Calculated properties

1. stibnite (Sb2S3) in Pnma: r2SCAN+rVV10 magnetic moment per atom 0.00 μB per atom
2. AlHf2O3 in #11: r²SCAN volume 13.2 Å^3/atom
3. ZrRh4Ir in #216: r²SCAN ρ 12.51 g/cc, energy relative to competing phases 338 meV atom⁻¹, cohesive energy of the solid 5.93 eV/atom, electronic density of states at the Fermi level N(EF) 1.41 per eV per atom
4. WSb2F in #143: r2SCAN+rVV10 ρ 8.25 g/cc, energy relative to competing phases 70 meV atom⁻¹, cohesive energy of the solid 4.50 eV/atom, electronic density of states at the Fermi level N(EF) 0.30 per eV per atom
5. Zn3NiTe5 in #55: r2SCAN+rVV10 volume 26.1 Å^3/atom
6. ScFe10Co5Be32 in #216: r²SCAN magnetic moment per atom 0.65 μB per atom
7. LiMgVO4 in #63: r2SCAN+rVV10 incompressibility 108 GPa
8. NbAuSn2 in P3121: r²SCAN volume 21.1 Å^3/atom
9. HfNb3Fe3RuAl16 in #99: r²SCAN volume 15.0 Å^3/atom
10. SrNi4Si in #12: r²SCAN heat of formation -0.31 eV/atom
11. LaCuSb2O5 in #4, spin-restricted: r2SCAN+rVV10 volume 15.2 Å^3/atom
12. WNi in #141: r²SCAN magnetic moment per atom 0.47 μB per atom
13. Li2Mn2GaTe5 in P21: r²SCAN volume 30.6 Å^3/atom
14. Cr2Bi3 in #71: r2SCAN+rVV10 ρ 9.67 g/cc, energy relative to competing phases 206 meV atom⁻¹, cohesive energy of the solid 2.82 eV/atom, electronic density of states at the Fermi level N(EF) 0.50 per eV per atom
15. Hg6SiPo4S4 in F-43m: r2SCAN+rVV10 G-modulus 10 GPa, Young's modulus 28 GPa
16. RbBeNbO4 in Pna21: G0W0 with the Bethe-Salpeter equation (from r2SCAN) computed optical bandgap at the G0W0/BSE level 5.77 eV, lowest direct excitonic transition energy from G₀W₀ and the Bethe–Salpeter equation 5.80 eV, computed Eb of the optical-gap exciton 1.29 eV